Calculations on Y4AgInO (space group Cmcm) with r2SCAN meta-GGA yield an interband ε2 (0.5 eV) of 17, an interband ε2 (0.75 eV) of 37, an interband ε2 (1 eV) of 35, an interband ε2 (1.25 eV) of 32, an interband ε2 (1.5 eV) of 26 and an interband ε2 (2 eV) of 17. With r2SCAN meta-GGA, we obtain for the Fe-Ni-Cu compound FeNi6Cu (space group P4/mmm) an interband ε2 (3 eV) of 11 and an interband ε2 (5 eV) of 5.1. Calculations on Y4AgS2 (yttrium silver sulfide) (space group Cmcm) with r2SCAN meta-GGA yield an interband ε2 (0.5 eV) of 48, an interband ε2 (0.75 eV) of 29, an interband ε2 (1 eV) of 28, an interband ε2 (1.25 eV) of 20, an interband ε2 (1.5 eV) of 15 and an interband ε2 (2 eV) of 8.0. With r2SCAN meta-GGA, we obtain for the La-Ag-Zn compound La2AgZn2 (space group P4/mbm) an interband ε2 (3 eV) of 6.4 and an interband ε2 (5 eV) of 5.4. With r2SCAN meta-GGA, we obtain for BaCu4S4 (barium copper sulfide) (space group I4/m) an interband ε2 (0.5 eV) of 36, an interband ε2 (0.75 eV) of 14, an interband ε2 (1 eV) of 7.5, an interband ε2 (1.25 eV) of 9.3, an interband ε2 (1.5 eV) of 4.3 and an interband ε2 (2 eV) of 1.1. With r2SCAN+rVV10, we obtain for Sn4SbAsTe2 (space group P2/m) an interband ε2 (0.5 eV) of 27, an interband ε2 (0.75 eV) of 6.5, an interband ε2 (1 eV) of 9.0, an interband ε2 (1.25 eV) of 41, an interband ε2 (1.5 eV) of 73 and an interband ε2 (2 eV) of 29. With r2SCAN+rVV10, we obtain for AgAu2GeTe4 (space group I-42m) an interband ε2 (0.5 eV) of 5.8, an interband ε2 (0.75 eV) of 8.3, an interband ε2 (1 eV) of 15, an interband ε2 (1.25 eV) of 11, an interband ε2 (1.5 eV) of 8.7 and an interband ε2 (2 eV) of 5.0. With r2SCAN meta-GGA, we obtain for LaFeCoB2 (lanthanum iron cobalt boride) (space group I-4m2) an interband ε2 (3 eV) of 11 and an interband ε2 (5 eV) of 7.3. Calculations on Zr6IrN4 (space group Cmcm) with r2SCAN meta-GGA yield an interband ε2 (0.5 eV) of 91, an interband ε2 (0.75 eV) of 42, an interband ε2 (1 eV) of 38, an interband ε2 (1.25 eV) of 32, an interband ε2 (1.5 eV) of 24 and an interband ε2 (2 eV) of 16. Calculations on the Ag-Ga-Al compound Ag4Ga5Al (space group P2/m) with r2SCAN meta-GGA yield an interband ε2 (0.5 eV) of 126, an interband ε2 (0.75 eV) of 65, an interband ε2 (1 eV) of 44, an interband ε2 (1.25 eV) of 42, an interband ε2 (1.5 eV) of 27 and an interband ε2 (2 eV) of 21. Calculations on the V-Cu-Ga compound V2CuGa (space group P4/mmm) with r2SCAN meta-GGA yield an interband ε2 (3 eV) of 20 and an interband ε2 (5 eV) of 9.9. With r2SCAN meta-GGA, we obtain for HoNi4As2 (holmium nickel arsenide) (space group P42/mnm) an interband ε2 (3 eV) of 9.7 and an interband ε2 (5 eV) of 8.7. Calculations on the Zr-Fe-Sn compound ZrFe6Sn6 (space group P6/mmm) with r2SCAN meta-GGA yield an interband ε2 (0.5 eV) of 56, an interband ε2 (0.75 eV) of 53, an interband ε2 (1 eV) of 39, an interband ε2 (1.25 eV) of 28, an interband ε2 (1.5 eV) of 29 and an interband ε2 (2 eV) of 26. With r2SCAN+rVV10, we obtain for La6SiSe3S2 (space group C2/m) an interband ε2 (0.5 eV) of 33, an interband ε2 (0.75 eV) of 12, an interband ε2 (1 eV) of 4.7, an interband ε2 (1.25 eV) of 3.6, an interband ε2 (1.5 eV) of 4.2 and an interband ε2 (2 eV) of 4.5. Calculations on Rh2IrGe4 (rhodium iridium germanide) (space group C2/m) with r2SCAN meta-GGA yield an interband ε2 (3 eV) of 14 and an interband ε2 (5 eV) of 12. Calculations on Pt3Cu3Al2 (space group Pmmm) with r2SCAN meta-GGA yield an interband ε2 (3 eV) of 11 and an interband ε2 (5 eV) of 6.0. With r2SCAN meta-GGA, we obtain for Ni8P (nickel phosphide) (space group I4/mmm) an interband ε2 (3 eV) of 10 and an interband ε2 (5 eV) of 6.5. With r2SCAN meta-GGA, we obtain for the Pd-Au-Bi compound Pd2AuBi2 (space group Immm) an interband ε2 (0.5 eV) of 56, an interband ε2 (0.75 eV) of 47, an interband ε2 (1 eV) of 44, an interband ε2 (1.25 eV) of 40, an interband ε2 (1.5 eV) of 36 and an interband ε2 (2 eV) of 23. Calculations on the Sc-Ti-Cu compound Sc4TiCu5 (space group P4/mmm) with r2SCAN meta-GGA yield an interband ε2 (3 eV) of 8.2 and an interband ε2 (5 eV) of 7.9. Calculations on YPd2P2 (space group I4/mmm) with r2SCAN meta-GGA yield an interband ε2 (0.5 eV) of 11, an interband ε2 (0.75 eV) of 12, an interband ε2 (1 eV) of 30, an interband ε2 (1.25 eV) of 23, an interband ε2 (1.5 eV) of 17 and an interband ε2 (2 eV) of 11. Calculations on the Fe-Rh-Pd compound Fe4RhPd (space group F-43m) with r2SCAN meta-GGA yield an interband ε2 (3 eV) of 21 and an interband ε2 (5 eV) of 6.4. Calculations on CaIr2GaSi (calcium iridium gallium silicide) (space group P4/nmm) with r2SCAN meta-GGA yield an interband ε2 (0.5 eV) of 34, an interband ε2 (0.75 eV) of 49, an interband ε2 (1 eV) of 37, an interband ε2 (1.25 eV) of 27, an interband ε2 (1.5 eV) of 22 and an interband ε2 (2 eV) of 21. With r2SCAN meta-GGA, we obtain for the La-Ni-Ir-Zn compound La2NiIrZn4 (space group Amm2) an interband ε2 (0.5 eV) of 57, an interband ε2 (0.75 eV) of 35, an interband ε2 (1 eV) of 30, an interband ε2 (1.25 eV) of 24, an interband ε2 (1.5 eV) of 24 and an interband ε2 (2 eV) of 19. Calculations on Y4SnGeC (space group Cmcm) with r2SCAN meta-GGA yield an interband ε2 (0.5 eV) of 21, an interband ε2 (0.75 eV) of 22, an interband ε2 (1 eV) of 17, an interband ε2 (1.25 eV) of 15, an interband ε2 (1.5 eV) of 15 and an interband ε2 (2 eV) of 18. Calculations on the V-W-Mo compound V4WMo3 (space group Pmmm) with r2SCAN meta-GGA yield an interband ε2 (3 eV) of 22 and an interband ε2 (5 eV) of 18. With r2SCAN meta-GGA, we obtain for Sc4CSeS2 (space group P2/m) an interband ε2 (0.5 eV) of 33, an interband ε2 (0.75 eV) of 14, an interband ε2 (1 eV) of 8.3, an interband ε2 (1.25 eV) of 5.3, an interband ε2 (1.5 eV) of 6.6 and an interband ε2 (2 eV) of 4.2. With r2SCAN meta-GGA, we obtain for LiPrGe (space group P-62m) an interband ε2 (0.5 eV) of 15, an interband ε2 (0.75 eV) of 14, an interband ε2 (1 eV) of 13, an interband ε2 (1.25 eV) of 13, an interband ε2 (1.5 eV) of 17 and an interband ε2 (2 eV) of 24. With r2SCAN meta-GGA, we obtain for the Tm-Zn-Ga compound TmZnGa (space group P63/mmc) an interband ε2 (0.5 eV) of 136, an interband ε2 (0.75 eV) of 37, an interband ε2 (1 eV) of 17, an interband ε2 (1.25 eV) of 20, an interband ε2 (1.5 eV) of 23 and an interband ε2 (2 eV) of 13. With r2SCAN meta-GGA, we obtain for Ba2Pd2Cu (space group Immm) an interband ε2 (0.5 eV) of 24, an interband ε2 (0.75 eV) of 27, an interband ε2 (1 eV) of 21, an interband ε2 (1.25 eV) of 14, an interband ε2 (1.5 eV) of 16 and an interband ε2 (2 eV) of 10. With r2SCAN meta-GGA, we obtain for the Sr-La-Rh compound SrLaRh4 (space group F-43m) an interband ε2 (0.5 eV) of 47, an interband ε2 (0.75 eV) of 54, an interband ε2 (1 eV) of 62, an interband ε2 (1.25 eV) of 45, an interband ε2 (1.5 eV) of 40 and an interband ε2 (2 eV) of 17. With r2SCAN meta-GGA, we obtain for Cu9Au2Ge (copper gold germanide) (space group P4/mmm) an interband ε2 (3 eV) of 7.7 and an interband ε2 (5 eV) of 5.9. Calculations on Y6Ru2Al (space group Immm) with r2SCAN meta-GGA yield an interband ε2 (3 eV) of 12 and an interband ε2 (5 eV) of 6.0.